First-principles data

TiCl₃* on Si-terminated TiSi₂(021) (C49 phase, cell with a < c < b) / detailed balance with unit sticking on optB88-vdW//rev-vdW-DF2 (remark: the same calculation in rev-vdW-DF2 missed its lab check on binding energies; the surface itself rearranges) / log10 of the desorption rate constant in s⁻¹ (200 °C): -7.3 / log10 of the desorption rate constant in s⁻¹ (300 °C): -2.9 / log10 of the desorption rate constant in s⁻¹ (400 °C): 0.2